Calculated properties

r²SCAN+rVV10 gives a supported Sb_6 cluster on a graphene sheet (no reaction with the surface) (remark: this method missed its lab check; the flat form isn't level) an energy of the heaped or upright form less the flat-lying form of -1.95 eV. GGA-PBEsol predicts that Cu_6 cluster on the clean TiN(100) surface (no reaction with the surface) (remark: the same calculation in r2SCAN+rVV10 missed its lab check; the flat form isn't level) has an energy of the heaped or upright form less the flat-lying form of -0.55 eV. r²SCAN+rVV10 gives Au_3 cluster on the clean TiC(100) surface (no reaction with the surface) (remark: this method missed its lab check) an energy of the heaped or upright form less the flat-lying form of -0.50 eV. r²SCAN+rVV10 predicts that a 6-atom Mo cluster on bare GaN(10-10) (unreacted with the surface) (remark: this method missed its lab check; a larger cell may hold a lower, longer shape; the flat form isn't level) has an energy of the heaped or upright form less the flat-lying form of 0.72 eV. r²SCAN+rVV10 predicts that 5-atom Ag nucleus on an Ir(111) substrate (no reaction with the surface) (remark: this method missed its lab check) has an energy of the heaped or upright form less the flat-lying form of 0.60 eV. r²SCAN+rVV10 predicts that a 3-atom cluster of manganese on an α-cristobalite SiO₂(101) slab terminated with 4.9 single silanols nm⁻² (no reaction with the surface) (remark: this method missed its lab check; rests on an intact structure that is metastable against reacting with the surface) has an energy of the heaped or upright form less the flat-lying form of 0.18 eV. RPBE predicts that a 4-atom Au cluster on W(110) (unreacted with the surface) (remark: the same calculation in r2SCAN+rVV10 missed its lab check; a larger cell may hold a lower, longer shape) has an energy of the heaped or upright form less the flat-lying form of 0.65 eV. r²SCAN+rVV10 predicts that 6-atom Ru nucleus on a Rh(111) substrate (no reaction with the surface) (remark: this method missed its lab check; the slab's magnetism may be an artefact; its magnetic state differs between methods) has an energy of the heaped or upright form less the flat-lying form of 0.66 eV. r²SCAN+rVV10 predicts that a cluster of 4 Pd atoms on a MoS₂ monolayer (no reaction with the surface) (remark: this method missed its lab check) has an energy of the heaped or upright form less the flat-lying form of 0.06 eV. rev-vdW-DF2 predicts that Cu_3/Si₀.₅Ge₀.₅(100)-(2×1) with each surface dimer atom capped by one H (no reaction with the surface) (remark: the same calculation in r2SCAN+rVV10 missed its lab check; rests on an intact structure that is metastable against reacting with the surface; the flat form isn't level) has an energy of the heaped or upright form less the flat-lying form of 0.26 eV. rev-vdW-DF2 gives a cluster of 2 Nb atoms on a WSe₂ monolayer (no reaction with the surface) (remark: the same calculation in r2SCAN+rVV10 missed its lab check) an energy of the heaped or upright form less the flat-lying form of 0.44 eV. r²SCAN+rVV10 predicts that 3-atom Rh nucleus on a Ru(0001) substrate (no reaction with the surface) (remark: this method missed its lab check) has an energy of the heaped or upright form less the flat-lying form of 2.39 eV.